PBE0-D3(BJ) gives the gas-phase reaction AlH2(Me-amd) → AlH2(CH3) + CH3NCNCH3 (Me-amd: N,N'-dimethylacetamidinate) (remark: a bond opens before this saddle, over an unknown barrier) a size of the transition state's single imaginary frequency of 415 cm⁻¹, a TS bond distance of the cleaving C–C bond of 2.155 Å, an aluminum-nitrogen distance in the activated complex (bond being broken) of 1.887 Å and a d(Al–C) at the transition state for the incipient bond of 2.091 Å.
PBE0-D3(BJ) predicts that the gas-phase reaction Si(vinyl)(OMe)3 → SiH(OMe)3 + C2H2 has a size of the imaginary frequency along the reaction coordinate at the transition state of 717 cm⁻¹, an internuclear distance of the partially broken C-H bond in the activated complex of 1.629 Å, an internuclear distance of the partially broken Si-C bond in the activated complex of 2.190 Å and a r‡(Si···H), forming of 1.564 Å.
PBE0-D3(BJ) predicts that the gas-phase reaction BiF3 + NH3 → BiF2(NH2) + HF has a size of the imaginary frequency along the reaction coordinate at the transition state of 385 cm⁻¹, an internuclear distance of the partially broken N-H bond in the activated complex of 1.310 Å, an internuclear distance of the partially broken Bi-F bond in the activated complex of 2.577 Å, a r‡(F···H), forming of 1.113 Å and a r‡(Bi···N), forming of 2.191 Å.
PBE0-D3(BJ) predicts that the gas-phase reaction Al(CH2CHCH2)(C2H5)2 → AlH(CH2CHCH2)(C2H5) + C2H4 (remark: a bond opens before this saddle, over an unknown barrier) has a size of the transition state's single imaginary frequency of 610 cm⁻¹, a carbon-hydrogen distance in the activated complex (bond being broken) of 1.768 Å, an aluminum-carbon distance in the activated complex (bond being broken) of 2.146 Å and a d(Al–H) at the transition state for the incipient bond of 1.664 Å.
PBE0-D3(BJ) gives the gas-phase reaction ZnH(OiPr) → Zn + iPrOH a size of the imaginary frequency along the reaction coordinate at the transition state of 1094 cm⁻¹, an internuclear distance of the partially broken Zn-H bond in the activated complex of 1.611 Å, an internuclear distance of the partially broken Zn-O bond in the activated complex of 1.933 Å and a r‡(O···H), forming of 1.671 Å.
PBE0-D3(BJ) gives the gas-phase reaction La(NHMe)3 → LaH(NHMe)2 + HN=CH2 a size of the imaginary frequency along the reaction coordinate at the transition state of 187 cm⁻¹, an internuclear distance of the partially broken C-H bond in the activated complex of 2.712 Å, an internuclear distance of the partially broken La-N bond in the activated complex of 2.636 Å and a r‡(La···H), forming of 2.211 Å.
PBE0-D3(BJ) predicts that the gas-phase reaction Zr(MeCp)(OtBu)3 → Zr(MeCp)(OH)(OtBu)2 + Me2C=CH2 has a size of the imaginary frequency along the reaction coordinate at the transition state of 1513 cm⁻¹, an internuclear distance of the partially broken C-H bond in the activated complex of 1.254 Å, an internuclear distance of the partially broken O-C bond in the activated complex of 2.160 Å and a r‡(O···H), forming of 1.417 Å.
PBE0-D3(BJ) predicts that the gas-phase reaction SiMe3(NHSiMe3) + NH3 → SiMe2(NH2)(NHSiMe3) + CH4 has a size of the imaginary frequency along the reaction coordinate at the transition state of 752 cm⁻¹, an internuclear distance of the partially broken N-H bond in the activated complex of 1.115 Å, an internuclear distance of the partially broken Si-C bond in the activated complex of 2.476 Å, a r‡(C···H), forming of 1.647 Å and a r‡(Si···N), forming of 1.900 Å.